First-principles data

rev-vdW-DF2 predicts that the surface step NH$_2$* + O* ⟶ NH* + OH* on Mo$_5$Si$_3$(110) terminated by Si has a breaking N-H bond distance at the TS of 1.48 Å, a d$_{TS}$(H-O), forming bond of 1.15 Å, an absolute value of the transition-state imaginary frequency, frozen slab of 753 cm-1, a net atomic Bader charges summed over the adsorbate in the transition state of -2.19 e and a ZPE correction to E$_a$,fwd of -0.15 eV.
rev-vdW-DF2 predicts that the surface reaction N$_2$H$_4$(ads) → NH$_2$NH(ads) + H(ads) on Ir(111) precovered with 1.9 ethylcyclopentadienyl groups per nm² (1.61 nm² surface supercell) has a breaking N-H bond distance at the TS of 1.43 Å, an absolute value of the transition-state imaginary frequency, frozen slab of 1130 cm-1, a net atomic Bader charges summed over the adsorbate in the transition state of 0.01 e and a ZPE correction to E$_a$,fwd of -0.19 eV.